Calculated properties

Within rev-vdW-DF2, substitutional NO at the Se site in a freestanding InSe monolayer (remark: not checked against measurements) is found to have a formation energy when neutral (from N2 gas, O2 gas and solid Se) of 1.02 eV. substitutional titanium on the molybdenum sublattice of an unsupported 2H-MoS2 monolayer at 4% tensile biaxial strain was studied in rev-vdW-DF2 (remark: not checked against measurements), where its formation energy of the neutral defect relative to bulk hcp Ti and bulk bcc Mo equals -0.79 eV. Within HSE06, Mg on S's site in free-standing monolayer 2H-WS2 (remark: not checked against measurements) is found to have a neutral-defect formation energy vs. hcp Mg and α-S of 3.45 eV. Within rev-vdW-DF2, an adatom of Pd on free-standing monolayer 1T-PtS2 (remark: not checked against measurements) is found to have a formation enthalpy of the neutral defect with respect to fcc Pd of 1.57 eV. molybdenum on the nitrogen site in freestanding monolayer h-BN was studied in r2SCAN+rVV10 (remark: depends on the cell's size; not checked against measurements), where its formation energy when neutral (from bcc Mo and N2 gas) equals 10.32 eV. Within rev-vdW-DF2, vanadium on Sn's site in free-standing monolayer 1T-SnS2 (remark: not checked against measurements) is found to have a neutral defect formation energy referenced to bcc V and α-Sn of -0.62 eV. Within rev-vdW-DF2, CH on S's site in free-standing monolayer GaS (remark: not checked against measurements) is found to have a formation energy when neutral (from graphite, H2 gas and α-S) of 3.02 eV. Within HSE06, F adatom on free-standing monolayer 2H-WTe2 (remark: not checked against measurements) is found to have a formation energy for charge state q = 0, with F2 gas as the source of -1.07 eV. In_Se in free-standing monolayer 1T-PtSe2 was studied in rev-vdW-DF2 (remark: depends on the cell's size; a lower bound, as the guest's own compounds aren't counted; not checked against measurements), where its Pt-rich formation energy for charge state q = 0, with indium supplied from solid In equals 1.13 eV and its Se-rich formation energy for charge state q = 0, with indium supplied from solid In equals 1.57 eV.